DFT results

HSE06 gives a Si vacancy near the interface of SiO2 on 4H-SiC(11-20) (on the 4H-SiC side, 3.8 Å from interface 2, site with 4 C nearest neighbors) (remark: one site in one model; this method missed its lab check) a vertical level above valence band of 4H-SiC (charge -2 to -3) of 3.20 eV, a relaxation energy after the vertical transition (charge -2 to -3) of 0.38 eV, a vertical level above valence band of 4H-SiC (charge -3 to -2) of 2.45 eV, a relaxation energy after the vertical transition (charge -3 to -2) of 0.36 eV and a mass-weighted displacement ΔQ between the charge states (-2/-3) of 0.9 amu^½ Å.

HSE06 gives a near-interface C dangling bond with three Si back-bonds at Al2O3/4H-SiC(0001) (1.0 Å deep in 4H-SiC, interface 2, C-face (000-1) 4H-SiC/Al2O3) (remark: one site in one model; one charge is only metastable; this method failed its lab check) a vertical level above valence band of 4H-SiC (charge +1 to 0) of 0.30 eV, a relaxation energy after the vertical transition (charge +1 to 0) of 0.50 eV and a mass-weighted displacement ΔQ between the charge states (+1/0) of 1.2 amu^½ Å.